Calculated properties

Q: What does HSE06+BSE give for moganite (SiO$_{2}$) [#15] (+1.6% equibiaxial strain in (010), other strain components zero)?
A: The exciton binding energy (lowest direct state) is 1.159 eV and the index of refraction at 589 nm (excitons included) is 1.590.
As measured, unstrained SiO2 (quartz, P3121) has a refractive index of 1.544 (at 589 nm, birefringent). As measured, unstrained SiO2 (α-quartz, P3121) has an exciton binding energy of 0.6 eV (single crystal, approximate, absorption edge minus first exciton peak).

Task: estimate the HSE06 result for Rb$_{2}$Ge$_{3}$Te$_{5}$ [#12].
Answer: formation energy from the elements -0.43 eV atom⁻¹

Q: What does evGW@r²SCAN give for C$_{2}$H$_{4}$N$_{2}$S$_{2}$ [#14] (under 3 GPa pressure)?
A: The calculated minimum vertical band gap is 4.388 eV.

Task: estimate the AM05 result for Ca$_{2}$TeF$_{2}$ [#164] (-1.5% equibiaxial strain in (11$\bar{2}$0), other strain components zero) (remark: doubtful).
Answer: hole effective mass (harmonic mean over directions) 0.610 m_0

Task: estimate the rVV10 result for C$_{34}$H$_{22}$S$_{4}$ [#12].
Answer: theoretical density 1.418 g/cc, mean nearest-neighbour distance 1.198 Å, min. S–1NN distance 1.762 Å and first-shell S bond distance (max.) 1.766 Å

Task: estimate the r2SCAN result for Ba$_{3}$Si$_{2}$Ge$_{2}$ [#71].
Answer: formation energy from the elements -0.58 eV atom⁻¹

Task: estimate the rVV10 result for TiSnTaS$_{6}$ [#156] (uniaxial strain ∥ [11$\bar{2}$0]: +1%).
Answer: calculated bandgap energy 0.00 eV

Task: estimate the r2SCAN result for Sr$_{2}$TaNbO$_{7}$ [#38].
Answer: cell parameter a 5.712 Å, unit-cell edge length b 3.966 Å, c 27.29 Å, theoretical density 6.027 g/cc and mean nearest-neighbour distance 2.045 Å